DFT results

According to HISS, interstitial H near the interface of SiO2 on Si(001) (model 3) (0.5 Å into the amorphous SiO2 from interface 1, bonded to 1 Si at charge +1, bonded to 1 Si at charge -1) (remark: one site in one model; shallow levels aren't counted) has a defect charge stable across the Si bandgap of 1 e.